According to r²SCAN, Cu2ZrTeSe2 [C2/m] has a C46 of 2.0 GPa.
At the r²SCAN+U level, triclinic Mn5O24P6Ti [P1, triclinic] shows a C44 of 58.6 GPa, a C55 of 57.0 GPa, a C66 of 44.2 GPa, a C14 of -0.3 GPa, a C15 of -1.9 GPa and a C16 of -0.5 GPa.
At the r²SCAN level, tetragonal BaNd2S5Zn [I4/mcm, tetragonal] shows a C11 of 108 GPa, a C12 of 48.8 GPa, a C13 of 41.6 GPa, a C33 of 125 GPa, a C44 of 37.7 GPa and a C66 of 41.8 GPa.
According to r²SCAN, tetragonal Nb5Pd2 [I4/mmm, tetragonal] has a C11 of 237 GPa, a C12 of 180 GPa, a C13 of 145 GPa, a C33 of 261 GPa, a C44 of 37.1 GPa and a C66 of 59.0 GPa.
According to r²SCAN+U, SrV2O4 [Pmmn] has a C44 of 47.7 GPa, a C55 of 71.6 GPa and a C66 of 24.4 GPa.
According to r²SCAN, tetragonal AgCa5Mg4 [P4/mmm, tetragonal] has a C11 of 41.2 GPa, a C12 of 19.9 GPa, a C13 of 25.4 GPa, a C33 of 33.5 GPa, a C44 of 24.7 GPa and a C66 of 21.1 GPa.
According to r²SCAN+rVV10, monoclinic C8H18N3S3V [P2_1, monoclinic] has a C44 of 6.9 GPa, a C55 of 13.5 GPa, a C66 of 2.6 GPa, a C15 of 0.8 GPa, a C25 of 0.1 GPa and a C35 of 3.6 GPa.
According to r²SCAN, tetragonal Al2AuCuSe4 [I-42m, tetragonal] has a C11 of 91.6 GPa, a C12 of 63.0 GPa, a C13 of 58.4 GPa, a C33 of 89.3 GPa, a C44 of 16.0 GPa and a C66 of 31.4 GPa.
At the r²SCAN level, monoclinic BiO6PdSr2 [P2_1/c, monoclinic] shows a C44 of 62.9 GPa, a C55 of 53.0 GPa, a C66 of 73.8 GPa, a C15 of -2.0 GPa, a C25 of -0.8 GPa and a C35 of 2.2 GPa.
According to r²SCAN+rVV10, orthorhombic BaS4Tm2 [Pnma, orthorhombic] has a C11 of 113 GPa, a C12 of 38.7 GPa, a C13 of 44.6 GPa, a C22 of 132 GPa, a C23 of 52.4 GPa and a C33 of 124 GPa.
According to r²SCAN+U, orthorhombic Al4O7V [Cmcm, orthorhombic] has a C11 of 256 GPa, a C12 of 105 GPa, a C13 of 109 GPa, a C22 of 153 GPa, a C23 of 71.8 GPa and a C33 of 265 GPa.
According to r²SCAN, orthorhombic Ga2MnSc [Cmcm, orthorhombic] has a C11 of 167 GPa, a C12 of 41.0 GPa, a C13 of 73.8 GPa, a C22 of 152 GPa, a C23 of 53.0 GPa and a C33 of 160 GPa.
According to r²SCAN, IrAu2Zn8 [Immm] has a C44 of 59.1 GPa, a C55 of 61.1 GPa and a C66 of 46.5 GPa.
According to r²SCAN+rVV10, orthorhombic CaMgSb2 [Pnma, orthorhombic] has a C44 of 36.0 GPa, a C55 of 24.0 GPa and a C66 of 24.1 GPa.
At the r²SCAN level, rhombohedral Ga3Pd4 [R-3, rhombohedral] shows a C11 of 225 GPa, a C12 of 130 GPa, a C13 of 102 GPa, a C33 of 231 GPa, a C44 of 21.8 GPa and a C14 of -2.1 GPa.
According to r²SCAN, cubic AuPdTiZn [F-43m, cubic] has a C11 of 170 GPa, a C12 of 155 GPa and a C44 of 60.4 GPa.